Simulation summary

K2PbSnCl6 (R3); r2SCAN+rVV10; electron effective mass m* 1.40 mₑ
MnBPO4(OH)2 (P3221); r2SCAN+U; electron effective mass m* 0.56 mₑ
MgCd7Te8 (F-43m); r2SCAN+rVV10; electron effective mass m* 0.11 mₑ
Rb2GaB5O10·4H2O (C2221); r²SCAN; electron effective mass m* 0.58 mₑ
CaFe2(P2O7)2 (P-1); r2SCAN+U; electron effective mass m* 32.00 mₑ
Ag3IF2 (C2/m); r²SCAN; electron effective mass m* 0.30 mₑ
Sc3NpS6 (P21/m); r²SCAN; electron effective mass m* 0.78 mₑ
ZrTiPt2Sn2 (Pm); r²SCAN; electron effective mass m* 1.20 mₑ
CaTi2F10 (C2); r²SCAN; electron effective mass m* 14.00 mₑ
Cd2TeS (R3m); r2SCAN+rVV10; electron effective mass m* 0.13 mₑ
C14H18Cl2N6O6Pd (P-1); r2SCAN+rVV10; electron effective mass m* 10.00 mₑ
CsCr(CO3)2 (R-3); r2SCAN+U; electron effective mass m* 3.90 mₑ